Calculated properties

Compound	Space group	System	Theory	Remark	Result	lab value
Ge3Te4	R-3m	-	Eliashberg theory (on r2SCAN's linear response, with PBEsol's spin-orbit correction)	-	Sommerfeld coefficient γ in r2SCAN, with any correction for spin-orbit coupling 21.71 mJ/(mol K²); superconducting temperature by anisotropic Eliashberg theory in r2SCAN, with any correction for spin-orbit coupling 5.6 K; electron-phonon coupling λ 1.01; superconducting temperature by isotropic Eliashberg theory 5.2 K; spread of the superconducting gap over the Fermi surface in r2SCAN, with any correction for spin-orbit coupling 23 %; London penetration depth without defects in r2SCAN, with any correction for spin-orbit coupling 73 nm	Ge3Te4 (phase not stated): superconducting temperature = 1.8 K
CdMg2O3	P-3m1	start: r²SCAN	G0W0@r2SCAN	-	least direct gap by G0W0 from r2SCAN 4.53 eV; excess of the least direct gap over the band gap by G0W0 from r2SCAN 0.12 eV	-
Sb10Se3	R-3m	-	r2SCAN+D4	-	magnetic moment 0.00 μB/atom	-
Hf2SnC MAX phase	P63/mmc	-	DFT-r2SCAN	-	coherence length without defects in r2SCAN 1623 nm; London penetration depth without defects in r2SCAN 44 nm; product of λ and the phonons' mean square energy in r2SCAN 345 meV²; logarithmic mean energy of the phonons that couple in r2SCAN 17.8 meV	-
Ba2Ta2O7	Cmcm	-	DFT-r2SCAN	-	bulk modulus 109 GPa	-
B8 beryllium selenide	-	-	r2SCAN+rVV10	-	magnetic moment 0.00 μB/atom	-
FeGeO3 clinopyroxene	C2/c	double counting: following, bands: pbesol, kelvin: 1000, wavelength: 633	PBEsol+DMFT at 1000 K with no U on the anions	-	paramagnet's gap in DMFT's optics 0.5 eV; reflectance at 633 nm by DMFT 12 %; absorption coefficient at 633 nm by DMFT 0.7 per μm; photon energy at which an insulator's absorption reaches 5 per μm by DMFT 3.1 eV; solar absorptance of an insulator's 200 nm film by DMFT 17 %	-
Rb2WO4	C2/m	-	r2SCAN, of the electrons alone, at long wavelengths	-	birefringence 0.012; refractive index 1.594	-
tetragonal pentamolybdenum trisilicide(411) surface	-	-	DFT-r2SCAN	-	work function 4.35 eV	-
Pb3TlSe4	Pm-3m	-	G0W0@r2SCAN	-	narrowing of the bands at the Fermi level by G0W0 from r2SCAN -7 %; occupied bandwidth by G0W0 from r2SCAN 8.93 eV; quasiparticle weight Z at the Fermi level by G0W0 from r2SCAN 0.711	-
Ge2Te3	P-3m1	-	Eliashberg theory (on r2SCAN's linear response, with PBEsol's spin-orbit correction)	-	Sommerfeld coefficient γ in r2SCAN, with any correction for spin-orbit coupling 9.97 mJ/(mol K²); superconducting temperature by anisotropic Eliashberg theory in r2SCAN, with any correction for spin-orbit coupling 3.0 K; electron-phonon coupling λ 0.78; superconducting temperature by isotropic Eliashberg theory 3.0 K; spread of the superconducting gap over the Fermi surface in r2SCAN, with any correction for spin-orbit coupling 21 %; London penetration depth without defects in r2SCAN, with any correction for spin-orbit coupling 61 nm	-
ZnBa2Sb2	Ibam	-	DFT-r2SCAN	-	electronic permittivity by r2SCAN 10.06	-
chalcopyrite AgInSe2	I-42d	(102) surface	r2SCAN+rVV10	-	surface energy 0.49 J/m2	-
CuHf2Si4(131) surface	Cmcm	-	DFT-r2SCAN	-	surface energy 1.90 J/m2	-
Cu4Zr3Si2	P-62m	-	DFT-r2SCAN	-	lowest plasma frequency of any direction 2.04 eV; highest plasma frequency of any direction 2.30 eV; plasma frequency along a 2.04 eV; plasma frequency along b 2.04 eV; plasma frequency along c 2.30 eV; root-mean-square Fermi velocity 2.58 10⁵ m/s	-
A7 phosphorus	R-3m	-	phonons alone in r2SCAN, at 300 K	-	mean free path of electrons at 300 K in r2SCAN, with any correction for spin-orbit coupling 14.8 nm; phonon-limited resistivity at 300 K 38.72 μΩ cm	-
W2Ba3O9	R-3c	-	DFT-r2SCAN	-	density 7.35 g/cm³; energy above competing phases -2 meV/atom; cohesive energy 6.30 eV/atom	-
Pr5As4S(001) surface	I4/m	-	DFT-r2SCAN	-	surface energy 0.67 J/m2	-
Cu4CaP2(10-1) surface	P21/c	-	DFT-r2SCAN	-	work function 3.87 eV	-
Ir3S8	R-3	-	isotropic Eliashberg theory in PBEsol	-	superconducting temperature by isotropic Eliashberg theory 3.2 K	-
ThCr2Si2-type Ni2SmAs2(103) surface	-	NSP calculation	DFT-r2SCAN	-	work function 3.99 eV	-
Al2BiAs	I-42d	temperature: 300, mass of: As, mass: 209.0	Boltzmann equation in r2SCAN+rVV10, with As's mass set to 209	-	share of the lattice thermal conductivity that is tunnelling between modes at 300 K by the Boltzmann equation in r2SCAN, with one element's mass changed 0.59 %; share of the heat-carrying phonons' scattering that is by four-phonon collisions at 300 K by the Boltzmann equation in r2SCAN, with one element's mass changed 17.8 %; free path beyond which half of the heat is carried at 300 K by the Boltzmann equation in r2SCAN, with one element's mass changed 243.0 nm; lattice thermal conductivity along a at 300 K by the Boltzmann equation in r2SCAN, with one element's mass changed 28.68 W/(m K); lattice thermal conductivity along b at 300 K by the Boltzmann equation in r2SCAN, with one element's mass changed 28.68 W/(m K); lattice thermal conductivity along c at 300 K by the Boltzmann equation in r2SCAN, with one element's mass changed 24.40 W/(m K)	-
BeLu2O4	Pnma	-	a fit to the RPA's screening (on r2SCAN's bands)	-	inverse range of the screening 1.44 Å⁻¹	-
PtTmSb	F-43m	-	optB86b-vdW	4f levels left out	calculated band gap 0.00 eV	-